Calculated properties

With r2SCAN, we obtain for the (100) surface of Ca2CdAsBi (space group Cmc21) (6.7 Å film) an electron affinity of 3.70 eV.

With r2SCAN+SOC, we obtain for Zr5Cu2Al (space group C2/m, #12) an electronic density of states near the Fermi level (within about 0.4 eV) of 0.819 states/eV per atom.

Calculations on Fe substituting for V (site 2 of 2) in V4AuC2S (space group P-6m2) (1 in 16) with r2SCAN+rVV10 yield an electronic density of states near the Fermi level (within about 0.4 eV) of 0.680 states/eV per atom.

Calculations on the (100) surface of Pb2CdSSe2 (space group I4mm) (8.4 Å film) with HSE06 yield an average nearest-neighbor distance of 2.718 Å, a vertical distance between the film's topmost and bottommost nuclei of 7.238 Å and a minimum distance between any two atoms of 2.511 Å.